Compound  Space group  Functional  Remark  Formation energy [eV per atom]
rhombohedral beryllium mercury telluride (BeHg6Te7)  R3  WC  doubtful: it includes the strain energy of another functional's geometry  -0.13
cubic Mn-Rh-Ga compound MnRh2Ga  Fm-3m  AM05  doubtful: it includes the strain energy of another functional's geometry  -0.49
monoclinic AgZnPS2O2  C2  HSE06  -  -1.12
rhombohedral titanium tungsten carbide (Ti2W2C3)  R3m  mBEEF  doubtful: it includes the strain energy of another functional's geometry  -0.36